Crystal, Space group, Case, Theory, Remark, Calculated min. direct gap [eV], experimental value
wurtzite silicon carbide, -, "+0.75% shear, axes [1-100] and [0001]", GW (G0W0@PBE), -, 4.989, "unstrained SiC (3C, F-43m): smallest direct gap = 6.0 eV (298 K)"
wurtzite Si0.5Ge0.5, -, +2.4% [11-20] uniaxial strain, PBE0, "doubtful: the step to a band edge, which was taken from another method's bands, may not hold here", 1.468, -
hexagonal ScB2N3, "P6_3/mcm, #193", at the lattice parameters of AlB2N3, HSE06, -, 2.120, -
cubic magnesium indium selenide, "Fd-3m, #227", -, PBE+D3(BJ), -, 0.913, -
hexagonal BiGaO3, "P6_3/mmc, #194", -, PBEsol, doubtful, 1.710, -
trigonal ordered WS1.5Te0.5, "P3m1, #156", +0.5% [1-100] uniaxial strain, LDA, -, 0.999, -
SnHfO4, I41/a, on the lattice of SnGeO4, HSE06@PBE, -, 5.460, -
orthorhombic KLaTi2O6, "Pmm2, #25", -, PBE, -, 2.463, -
Li2O, Fm-3m, at 3 GPa, HSE06@PBE, -, 7.411, -
defect chalcopyrite cadmium indium selenide, -, biaxially strained by +3.6% in the (100) plane, PBE0, -, 2.169, "unstrained CdIn2Se4 (β, I-4): smallest direct gap = 1.49 eV (absorption edge)"
WSe3, P4/ncc, -, PW91, -, 0.637, -
rhombohedral InAlO3, "R32, #155", +2.25% [0001] uniaxial strain, PBEsol, -, 2.736, -